DFT results

formula, space group, case, method, G0W0 electron lifetime at 2 eV [fs], G0W0 electron inelastic scattering length at 2 eV [nm], G0W0 quasiparticle lifetime of holes 2 eV below the Fermi level [fs], "hole λ_inel (2 eV, G₀W₀) [nm]", G0W0 electron inelastic scattering length at 5 eV [nm]
Hf2Sn, P63/mmc, start: r²SCAN, G0W0@r2SCAN, 6.0, 2.2, 4.8, 1.6, 0.5